Crystal, Space group, Theory, Heat of formation [eV per atom], observed
aluminium arsenate, "P3₂21, #154", r²SCAN, -2.17, formation enthalpy = -1431.1 kJ/mol (298.15 K)
HfSbTe, P4/nmm, r2SCAN+D4, -0.54, -
CdIn2Cl6, P312, r2SCAN+rVV10, -1.33, -
ScRu₂Ge₂, "Pbcm, #57", r²SCAN, -0.61, -
YMoN3, C2/c, r²SCAN, -1.12, -
KLuYSbO₆, "C2, #5", r²SCAN, -2.77, -
CuNbMoTe₄, "Pbcm, #57", HSE06, -0.39, -
BiCu₂O₄, "C2/c, #15", r2SCAN+U, -0.96, -
SrMgPtO₄, "Pnma, #62", r²SCAN, -2.00, -
Se2S, P21/c, r²SCAN, 0.04, -
ZnIn2GeN4, I-42m, r²SCAN, -0.17, -
Na4Zn3V3O12Cl, P63, r²SCAN, -2.22, -
BaPbV₂O₇, "Pc, #7", r2SCAN+rVV10, -2.65, -
Sr₂YN₂, "R3̄m, #166", r²SCAN, -1.13, -
Hf₇TiO₁₆, "P1, #1", HSE06, -3.54, -
CsAsO₃, "Pna2₁, #33", r²SCAN, -1.67, -
Ag₂CdTiS₄, "Pmn2₁, #31", r2SCAN+rVV10, -0.77, -
YCuS₂, "P3m1, #156", r²SCAN, -1.60, -
Pr₅OsTl₂, "Pbam, #55", r²SCAN, -0.35, -
orthorhombic SRO, -, r²SCAN, -2.05, -
HfTaW₃C₂, "I4mm, #107", r²SCAN, -0.40, -
CsTi₆Ge₂Si₄Te₆, "Fmmm, #69", r²SCAN, -0.73, -
Sc4Ti2C5, C2/m, r²SCAN, -0.70, -
LuMgF5, P21/c, r²SCAN, -4.08, -